[HSE06-D3(BJ)//r2SCAN+rVV10] OH/H-terminated Si(100)-(2×1) (one of each per dimer, all OH on the same side of the dimer row), reaction O-H* + Si2Cl6 → O-Si(SiCl3)Cl2* + HCl (first ligand exchange; SiCl3 = trichlorosilyl), 1.18 nm² cell (remark: its k-points omit Γ, so the gap may be too wide): calculated E_LUMO − E_HOMO of the thin slab before the step (surface states counted) = 1.99 eV, highest occupied level of the slab relative to the vacuum level before the reaction = -5.25 eV, slab LUMO energy relative to vacuum before the reaction step = -3.26 eV, calculated thin-slab E_g at the TS including surface states = 1.99 eV, calculated final-state band gap E_g of the thin slab (with surface states, without any gas-phase product) = 1.99 eV, ε_HOMO of the product slab relative to the vacuum level after removal of any volatile product = -5.48 eV
[HSE06-D3(BJ)//r2SCAN+rVV10] a-SiO2 with 4.1 F atoms/nm², etch step (*O)3SiF + HF(g) → (*O)2SiF2 + *OH (HF breaking the Si-O back bond), at the Si that starts bonded to F at 1.56, O at 1.61, O at 1.62 and O at 1.64 Å, whose 1.64 Å bond breaks, 1.45 nm² cell (remark: one edge is a state of the slab's back; one patch of a glass that a learned potential made; one site of one small amorphous model; the surface is metastable, as it has a lower form): calculated thin-slab energy gap before the reaction step, taking surface states into account = 7.63 eV, highest occupied level of the slab relative to the vacuum level before reaction = -9.82 eV, lowest unoccupied level of the slab relative to the vacuum level before reaction = -2.19 eV, calculated E_g of the thin slab at the TS, surface states included = 7.61 eV, calculated E_gap (thin slab, incl. surface states, products adsorbed) = 7.67 eV
[HSE06-D3(BJ)//r2SCAN+rVV10] H-terminated Ge(111) (one H per surface Ge atom), etch step (*Ge)SiBr3 + HF(g) + H2O(g) → *GeH + H2O(g) + SiBr3F(g) (HF breaking the last Si-Ge back bond, with H2O as the proton's relay), 1.25 nm² cell (remark: its k-points omit Γ, so the gap may be too wide; the saddle covers only a later part of the step): calculated E_g of the thin slab at the TS, surface states included = 1.54 eV
[HSE06-D3(BJ)//r2SCAN+rVV10] OH/H2O-terminated AlN(0001) (3:1 ratio, all topmost Al sites occupied), etch step *Al + *OH + HCl(g) + H2O(g) → *Al-Cl + H2O(g) + H2O(g) (HCl turning OH into H2O, with H2O as the proton's relay), 1.00 nm² cell (remark: one edge is a state of the slab's back; other bonds change too; the polar slab has an unscreened field; the product has a lower form; the surface is metastable, as it has a lower form): calculated electronic gap of the thin product slab (surface states included, no gas-phase products present) = 3.85 eV, position of the slab's highest occupied electronic level after the step and loss of any gaseous product (vacuum level set to zero) = -7.43 eV, E_LUMO − E_vac of the slab (after the step, any gaseous product desorbed) = -3.58 eV
[HSE06-D3(BJ)//r2SCAN+rVV10] amorphous Si2N2O with NH2, OH and NH surface densities of 1.7, 3.4 and 3.4 nm⁻², respectively, etch step (*NH)(*O)Si(OH)2 + H2O(g) → (*NH)Si(OH)3 + *OH (H2O breaking the Si-O back bond, with a neighbouring group of the surface as the proton's relay; once the site has reacted with 1 H2O), at the Si that starts bonded to O at 1.62, O at 1.63, O at 1.66 and N at 1.71 Å, whose 1.66 Å bond breaks, 1.18 nm² cell (remark: its edge-sharing tetrahedra may be unusually reactive; one patch of a glass that a learned potential made; one site of one small amorphous model; the surface is metastable, as it has a lower form): calculated E_gap (thin slab, incl. surface states, products adsorbed) = 4.99 eV